First-principles data

Task: estimate the r²SCAN+U, with Pr³⁺ and U = 5 eV result for PrAlO3 (R-3c) (U: 5, valence: 3).
Answer: energy position of the topmost occupied 4f state from r²SCAN+U -1.5 eV and r2SCAN+U energy of the lowest unoccupied 4f state 4.4 eV